First-principles data

Task: estimate the r²SCAN result for tetragonal AuCuSn (No. 139) (+1.5% biaxial strain in the (001) plane) (remark: doubtful).
Answer: strain energy 2.005 meV atom⁻¹

Task: estimate the PBEsol+D3(BJ) result for triclinic Br$_{4}$H$_{2}$IIn (No. 1).
Answer: enthalpy of mixing ΔH$_{mix}$ from the P1 end members H$_{2}$InI$_{5}$ and H$_{2}$InBr$_{5}$ 13.85 meV atom⁻¹

Q: What does AM05 give for PdNi4 (I4/m)?
A: The average DOS within approximately ±0.4 eV of the Fermi level is 1.529 states/eV per atom, the electron spin polarization in an energy window around E$_{F}$ is -67.46 % and the largest single-site spin moment (m$_{max}$) is 0.684 μ_B.

Q: What does r2SCAN+rVV10 give for rhombohedral NO$_{3}$Y$_{3}$ (No. 166)?
A: The hole conductivity effective mass (directional harmonic mean) is 0.954 m₀.

Task: estimate the HSE06 result for tetragonal AuHfPt$_{2}$ (No. 139).
Answer: stiffness matrix element C13 174.0 GPa, stiffness matrix element C33 335.8 GPa, stiffness matrix element C44 114.1 GPa, isotropic Poisson ratio (VRH) 0.313, longitudinal wave speed c$_{L}$ in a polycrystal 4.251 km/s and transverse elastic wave velocity in the polycrystal 2.218 km/s

Task: estimate the PBEsol result for tetragonal IrNbW$_{2}$ (No. 131).
Answer: frequency of the lowest Γ-point optical mode (negative values denote imaginary frequencies) 73.56 cm-1

Q: What does PBEsol give for hexagonal Al$_{3}$Ge$_{2}$La$_{3}$Rh (No. 189) (remark: without LO-TO splitting)?
A: The highest Γ-point phonon frequency is 311 cm-1.

Q: What does HSE06 give for monoclinic In$_{2}$SSe (No. 10)?
A: The E$_{f}$ is -0.60 eV/atom.

Task: estimate the WC result for tetragonal Fe$_{2}$LaSi$_{2}$ (No. 139) (remark: without LO-TO splitting).
Answer: highest Γ-point phonon frequency 423 cm-1

Task: estimate the PET-MAD-S 1.6 (machine-learned potential) result for orthorhombic Bi$_{2}$NbTa (No. 25) (+1% biaxial strain in the (010) plane) (remark: without LO-TO splitting).
Answer: highest Γ-point phonon frequency 225 cm-1

Task: estimate the HSE06 result for Ca4Ta2O9 (P63/m).
Answer: calculated direct gap E$_{g}$,dir 6.256 eV

Q: What does PBEsol give for hexagonal Au$_{4}$LaSn (No. 191)?
A: The average DOS within approximately ±0.2 eV of the Fermi level is 0.495 states/eV per atom, the G$_{VRH}$ is 14.30 GPa, the Hill-averaged Young's modulus is 40.96 GPa, the stiffness matrix element C11 is 153.1 GPa, the stiffness matrix element C12 is 132.1 GPa and the stiffness matrix element C13 is 65.57 GPa.

Task: estimate the PBEsol result for 15R-CSi (at 20 GPa).
Answer: static ε$_{r}$ 10.3
When CSi (15R, R3m) at ambient pressure is measured, the static permittivity is 9.66 (in the basal plane, 300 K).

Task: estimate the HSE06 result for rhombohedral Mg$_{2}$O$_{8}$P$_{2}$Sr (No. 148).
Answer: calculated E$_{g}$ 7.43 eV

Task: estimate the MACE-MPA-0 (machine-learned potential) result for monoclinic CdHg$_{2}$MgS$_{4}$ (No. 6).
Answer: E$_{f}$ -0.58 eV/atom

Q: What does r2SCAN+D4 give for orthorhombic Cd$_{4}$SSe$_{4}$Zn (No. 44)?
A: The hole conductivity effective mass (directional harmonic mean) is 0.275 m₀.

Q: What does HSE06 give for rutile O$_{2}$Ti (No. 136)?
A: The frequency of the lowest Γ-point optical mode (negative values denote imaginary frequencies) is 76.33 cm-1.

Task: estimate the HSE06+D3(BJ) result for rhombohedral HfS$_{6}$SnTi (No. 146).
Answer: calculated E$_{g}$ 0.99 eV

Task: estimate the PET-OMat-S (machine-learned potential) result for Al3As2Sb (I-4m2) (remark: without LO-TO splitting).
Answer: highest Γ-point phonon frequency 360 cm-1

Task: estimate the PBEsol result for trigonal As$_{3}$In$_{4}$N (No. 156) (remark: without LO-TO splitting).
Answer: highest Γ-point phonon frequency 487 cm-1

Q: What does PBEsol give for trigonal Ir$_{2}$Ni (No. 164) (remark: without LO-TO splitting)?
A: The highest Γ-point phonon frequency is 267 cm-1.

Q: What does PBEsol give for hexagonal NbPdSi (No. 194) (remark: without LO-TO splitting)?
A: The highest Γ-point phonon frequency is 346 cm-1.

Q: What does Stillinger-Weber (force field) give for HgZn2CdSSe3 (Cm) (+0.75% biaxial strain in the (001) plane)?
A: The V/N is 24.7 Å³/atom.

Q: What does r²SCAN give for tetragonal Al$_{2}$Se$_{5}$ (No. 87) (-1% uniaxial strain along [100]) (remark: without LO-TO splitting)?
A: The highest Γ-point phonon frequency is 415 cm-1.

Q: What does r²SCAN give for cubic BiCuGe (No. 216)?
A: The V/N is 21.7 Å³/atom.

Task: estimate the r2SCAN+SOC result for orthorhombic ReRh$_{2}$ (No. 63).
Answer: average DOS within approximately ±0.2 eV of the Fermi level 0.616 states/eV per atom

Task: estimate the PBEsol result for monoclinic IrN$_{2}$ (No. 14) (+1.5% uniaxial strain along [100]) (remark: without LO-TO splitting).
Answer: highest Γ-point phonon frequency 862 cm-1

Q: What does LDA give for tetragonal Hg$_{2}$In$_{3}$Na$_{3}$Te$_{8}$ (No. 81)?
A: The conduction-band effective mass is 0.09 m₀.

Q: What does HISS give for RhPdCu6 (P4/mmm) (remark: doubtful)?
A: The average DOS within approximately ±0.2 eV of the Fermi level is 0.302 states/eV per atom.

Q: What does PBEsol give for cubic N$_{8}$Si$_{5}$Zr (No. 216)?
A: The hole conductivity effective mass (directional harmonic mean) is 1.488 m₀, the G$_{VRH}$ is 136.2 GPa, the Hill-averaged Young's modulus is 349.7 GPa, the maximum phonon frequency at Γ (simulation cell) is 1049 cm-1, the enthalpy of mixing ΔH$_{mix}$ from the Fd$\bar{3}$m end members Si$_{3}$N$_{4}$ and Zr$_{3}$N$_{4}$ is 172.9 meV atom⁻¹ and the isotropic Poisson ratio (VRH) is 0.284.

Task: estimate the HSE06 result for orthorhombic Cd$_{3}$InRh$_{2}$ (No. 69).
Answer: bulk modulus B$_{0}$ 99 GPa

Q: What does HSE06 give for monoclinic Cd$_{4}$SSe$_{2}$Te (No. 6)?
A: The volumetric mass density is 5.387 g/cm³, the average nearest-neighbor distance is 2.626 Å, the a-axis length is 7.135 Å, the b lattice parameter is 4.374 Å, the cell length c is 7.577 Å and the conventional unit cell angle β is 90.01 degrees.